Simulation summary

Compound & Space group & Theory & Remark & Formation enthalpy [eV per atom] \\
\hline
intermetallic TaW$_{2}$Ru & Fm$\bar{3}$m, #225 & OFR2 & - & 0.12 \\
InPbSb & R3m & HSE06 & doubtful: it includes the strain energy of another functional's geometry & 0.00 \\
In$_{2}$PbMo$_{2}$O$_{8}$ (indium lead molybdenum oxide) & R$\bar{3}$m, #166 & AM05 & doubtful: it includes the strain energy of another functional's geometry & -1.62 \\
nickel digermanide (NiGe$_{2}$) & C2/m, #12 & RPA@r2SCAN & - & -0.02 \\
intermetallic Fe$_{4}$CoTl$_{5}$ & P4/mmm, #123 & SevenNet-l3i5 (machine-learned potential) & - & 0.66 \\
InCuFe$_{2}$Se$_{4}$ (indium copper iron selenide) & I$\bar{4}$2m, #121 & OFR2 & doubtful: it includes the strain energy of another functional's geometry & -0.30 \\
intermetallic Rh$_{7}$Al & Fm$\bar{3}$m, #225 & HSE06 & doubtful: it includes the strain energy of another functional's geometry & -0.37 \\
intermetallic SrMgHg$_{2}$In$_{2}$ & P$\bar{3}$m1, #164 & PBEsol & - & -0.35 \\